At the optB86b-vdW level, ordered Cu4Sn0.5Si0.5 (space group P4/m) shows an energy of mixing ΔE_mix (reference states: Cu4Si and Cu4Sn, both in space group I4/m) of 4.878 meV/atom.